Calculations on the removal of one surface atom as Zr(g) on H adsorbed on clean ZrN(100), coverage 9.5 nm⁻² (lateral cell area of 0.84 nm²) with r²SCAN+rVV10 (remark: not checked against measurements; an upper bound) yield an energy cost of removal at the easiest site found, with any ligands abstracted from the surface of 10.47 eV.